Calculated properties

When Zn_Al near the a-Al₂O₃/a-In₃GaZn₂O₈ interface (d = 4.8 Å from interface 2 into a-Al₂O₃, local coordination 5 × O) is calculated with DFT-r2SCAN (remark: one site in one model; shallow levels aren't counted), the charge state stable throughout the band gap of amorphous In₃GaZn₂O₈ is -1 e.